Computed values

compound	symmetry	method	formation energy per atom [eV per atom]
hexagonal Hf3SnN2	P63/mmc	r²SCAN	-1.38
orthorhombic AgSbTe	Pnma	r²SCANh	-0.09
hexagonal Er3CuGa2Al3	P-62m	r²SCAN	-0.68
ZnTi4N3	P63/mmc	r²SCAN	-1.55
orthorhombic ZrCuZn5	Pnma	r²SCAN	-0.17
orthorhombic LaCrOS2	Pnma	r²SCAN+rVV10	-2.33
orthorhombic Cu2HgGeTe2S2	Fmm2	r²SCAN	-0.22
triclinic Cu8Ti15NbO40	P1	HSE	-2.51
cubic La3ZnN	Pm-3m	r²SCAN	-0.75
cubic Ta3MnPt12	Im-3m	r²SCAN	-0.69
Pb2MnTeO6	C2/m	r²SCAN+U	-1.50
KLiTe	P4/nmm	HSE06+D3	-1.27